| Crystal | Space group | Method | Result |
|---|---|---|---|
| KMnH3 | No. 194 | r2SCAN+rVV10 | largest atomic magnetic moment 3.59 μB; magnetisation μ_0M 0.00 T; lowest energy among non-FM spin configurations, referenced to FM -134 meV per magnetic atom |
| Ti5SiAs2 | No. 140 | r²SCAN | total magnetic moment per atom 0.0 μB/atom |
| GdRu2B2 | No. 70 | r²SCAN | formation energy per atom -0.6 eV per atom |
| CsSr(N3)3 | No. 15 | r²SCAN | total magnetic moment per atom 0.0 μB/atom |